Calculated properties

AgS2Y (space group P-421m); HSE; computed smallest direct gap 2.234 eV
F3MgTl fluoroperovskite; GGA-PBEsol; static dielectric constant 16
CaSe2Sn (space group C2/m); GGA-PBEsol; volume 26 Å³ per atom
MgYZnGa (space group F-43m); r²SCAN; computed band gap 0.0 eV
CuSb2 (space group Pnnm); AM05; volume 22 Å³ per atom
Gd2GeNi2Si (space group P-6m2); PBEsol+U; volume 18 Å³ per atom
In5MgO8 (space group F-43m); r²SCAN-L; volume 14 Å³ per atom
Al2GaN4Sc (space group Pm); r²SCAN; hole mass (harmonic mean over directions) 2.693 m_e